Simulation summary

With B2GP-PLYP-D3(BJ)//ωB97X-D3(BJ), we obtain for the gas-phase dissociative electron attachment e⁻ + GaCl2(OiPr) → GaCl(OiPr) + Cl⁻ (remark: not checked against measurements) a thermochemical threshold energy at 0 K of 0.69 eV. Calculations on the gas-phase dissociative ionization e⁻ + ScCl2(NHMe) → ScCl2⁺ + NHMe + 2 e⁻ with PBE0-D3(BJ)//ωB97X-D3(BJ) (remark: not checked against measurements) yield a thermochemical threshold energy at 0 K of 11.10 eV.